DFT results

Crystal & System & Theory & Remark & Largest change in Ru-C bond length on adsorption [Å] & Largest change in C-C bond length on adsorption [Å] & Largest change in C-H bond length on adsorption [Å] \\
\hline
Ru(EtCp)2 adsorbed on bare θ-TaN(0001), ending in Ta & coverage 1.12 per nm², intact & r2SCAN+rVV10 & the program warned about an electronic state; partly dissociated, with a bond stretched by over 18%; the surface is metastable, as it has a lower form & 2.382 & 0.140 & 0.043 \\